Within r2SCAN+D3(BJ), alpha-NSe is found to have a V/N of 18.3 Å³ per atom.